Simulation summary

compound & case & functional & remark & decadic logarithm of the reactive sticking coefficient at 300 °C in the absence of blocking by the layer \\
\hline
surface reaction MoCl4_ads → MoCl3_ads + Cl_ads on Mo(110) with 6.2 × 10¹⁴ cm⁻² of preadsorbed O & periodic surface cell of 1.12 square nanometres & harmonic transition-state theory on RPBE//rev-vdW-DF2 & the layer rearranges into a higher form than its reference, and a lower one may exist; may be too fast, as any rise to the separated fragments isn't counted & 0.0 \\
bond cleavage in CH3OH* yielding CH2OH* and H* on the (0001) facet of Ru after preadsorption of 1.9 C5H4Et per nm² & periodic surface cell of 1.59 square nanometres & harmonic transition-state theory on r²SCAN+rVV10//rev-vdW-DF2 & the same calculation in rev-vdW-DF2 missed its lab check on clean surfaces' barriers; any barrier to entering the layer is left out & -3.5 \\
Rh(CH2CHCH2)3* → Rh(CH2CHCH2)2* + CH2CHCH2* on NH/Rh(111) (NH precoverage = 5.7 nm⁻²) & periodic surface cell of 1.57 square nanometres & harmonic transition-state theory on RPBE//rev-vdW-DF2 & any barrier to entering the layer is left out; no saddle, and the path may rise further; may be too fast, as any rise to the separated fragments isn't counted & -20.6 \\